DFT results

F adatom on the Al-terminated RuAl(100) surface, least strongly bound atom of the F adlayer (5.6 nm⁻², 4 per cell), lowest-energy site, other adatoms remaining on the surface by rev-vdW-DF2 (remark: has an imaginary mode, so a lower structure may lie near) → F height above the topmost atoms of the clean surface 1.88 Å, F–Al nearest-neighbour distance 1.70 Å, shortest distance from this fluorine atom to another fluorine atom of the layer 4.23 Å, net Bader charge of F -0.86 e
atomic F on the Si-terminated ZrSi2(021) surface, axes c < a < b, the most weakly bound atom of an adsorbed layer of 9.8 F atoms/nm² (6 per cell), with the others left on the surface, most stable site by rev-vdW-DF2 → F height above the topmost atoms of the clean surface 0.67 Å, F–Si nearest-neighbour distance 1.73 Å, shortest distance from this fluorine atom to another fluorine atom of the layer 2.88 Å, net Bader charge of F -0.84 e